First-principles data

gaseous BH2(NH2), name: aminoborane by ωB97M-V without VV10//ωB97X-D3(BJ) (remark: not checked against measurements) => static electronic polarizability (αxx + αyy + αzz)/3 3.96 Å³
gaseous PH2(OMe), name: methoxyphosphine by ωB97M-V without VV10//ωB97X-D3(BJ) (remark: not checked against measurements) => static electronic polarizability (αxx + αyy + αzz)/3 6.75 Å³
gaseous TaS, name: tantalum monosulfide by ωB97M-V without VV10//ωB97X-D3(BJ) (remark: not checked against measurements; a ground state's spin is unsure) => static electronic polarizability (αxx + αyy + αzz)/3 13.9 Å³
gaseous WCl5(PMe3), name: pentachloro(trimethylphosphine)tungsten by ωB97M-V without VV10//ωB97X-D3(BJ) (remark: not checked against measurements) => static electronic polarizability (αxx + αyy + αzz)/3 27.4 Å³
gaseous MoO2(acac), name: (acetylacetonato)dioxomolybdenum by ωB97M-V without VV10//ωB97X-D3(BJ) (remark: not checked against measurements) => static electronic polarizability (αxx + αyy + αzz)/3 16.8 Å³
gaseous PEt2, name: diethylphosphorus by ωB97M-V without VV10//ωB97X-D3(BJ) (remark: not checked against measurements) => static electronic polarizability (αxx + αyy + αzz)/3 12.1 Å³
gaseous TeI3, name: tellurium triiodide by ωB97M-V without VV10//ωB97X-D3(BJ) (remark: not checked against measurements) => static electronic polarizability (αxx + αyy + αzz)/3 25.6 Å³
gaseous C2F, name: fluoroethynyl radical by ωB97M-V without VV10//ωB97X-D3(BJ) (remark: not checked against measurements) => static electronic polarizability (αxx + αyy + αzz)/3 4.47 Å³
gaseous MoF(OH), name: fluoro(hydroxo)molybdenum by ωB97M-V without VV10//ωB97X-D3(BJ) (remark: not checked against measurements) => static electronic polarizability (αxx + αyy + αzz)/3 7.54 Å³
gaseous RhMeF, name: fluoro(methyl)rhodium by ωB97M-V without VV10//ωB97X-D3(BJ) (remark: not checked against measurements) => static electronic polarizability (αxx + αyy + αzz)/3 7.25 Å³
gaseous CrBr3, name: chromium tribromide by ωB97M-V without VV10//ωB97X-D3(BJ) (remark: not checked against measurements) => static electronic polarizability (αxx + αyy + αzz)/3 15.6 Å³
gaseous TeMe(SiH3), name: methyl(silyl)tellurium by ωB97M-V without VV10//ωB97X-D3(BJ) (remark: not checked against measurements) => static electronic polarizability (αxx + αyy + αzz)/3 12.7 Å³
gaseous Zn(OMe)2, name: dimethoxozinc by ωB97M-V without VV10//ωB97X-D3(BJ) (remark: not checked against measurements) => static electronic polarizability (αxx + αyy + αzz)/3 8.56 Å³
gaseous IrO2Cl, name: chlorodioxoiridium by ωB97M-V without VV10//ωB97X-D3(BJ) (remark: not checked against measurements) => static electronic polarizability (αxx + αyy + αzz)/3 8.27 Å³
gaseous IrCp(PF3), name: (cyclopentadienyl)(trifluorophosphine)iridium by ωB97M-V without VV10//ωB97X-D3(BJ) (remark: not checked against measurements; a ground state's spin is unsure) => static electronic polarizability (αxx + αyy + αzz)/3 17.2 Å³
gaseous Fe(C4H6)(CO)3, name: (butadiene)tricarbonyliron by ωB97M-V without VV10//ωB97X-D3(BJ) (remark: not checked against measurements) => static electronic polarizability (αxx + αyy + αzz)/3 17.4 Å³
gaseous CoH(CO)2, name: dicarbonylhydridocobalt by ωB97M-V without VV10//ωB97X-D3(BJ) (remark: not checked against measurements) => static electronic polarizability (αxx + αyy + αzz)/3 9.35 Å³
gaseous AlCl2(dmae), name: dichloro(2-dimethylaminoethoxo)aluminium by ωB97M-V without VV10//ωB97X-D3(BJ) (remark: not checked against measurements) => static electronic polarizability (αxx + αyy + αzz)/3 15.8 Å³
gaseous SiF3(OH), name: trifluoro(hydroxy)silane by ωB97M-V without VV10//ωB97X-D3(BJ) (remark: not checked against measurements) => static electronic polarizability (αxx + αyy + αzz)/3 4.00 Å³
gaseous Si(OEt)3, name: triethoxosilicon by ωB97M-V without VV10//ωB97X-D3(BJ) (remark: not checked against measurements) => static electronic polarizability (αxx + αyy + αzz)/3 17.6 Å³
gaseous As(vinyl)2, name: divinylarsenic by ωB97M-V without VV10//ωB97X-D3(BJ) (remark: not checked against measurements) => static electronic polarizability (αxx + αyy + αzz)/3 13.3 Å³
gaseous SnI, name: tin monoiodide by ωB97M-V without VV10//ωB97X-D3(BJ) (remark: not checked against measurements) => static electronic polarizability (αxx + αyy + αzz)/3 12.8 Å³
gaseous Ir(PF3)4, name: tetrakis(trifluorophosphine)iridium by ωB97M-V without VV10//ωB97X-D3(BJ) (remark: not checked against measurements) => static electronic polarizability (αxx + αyy + αzz)/3 20.0 Å³
gaseous Ta(NEtMe)2, name: bis(ethylmethylamido)tantalum by ωB97M-V without VV10//ωB97X-D3(BJ) (remark: not checked against measurements) => static electronic polarizability (αxx + αyy + αzz)/3 24.5 Å³